Simulation summary

HfZrTaNb5S12 (P1) by TPSS -> calculated Eg 0.49 eV
Ga9NAs8 (#157), +2.4% biaxial strain in (10-10), no Poisson relaxation by HSE03 -> calculated Eg 0.00 eV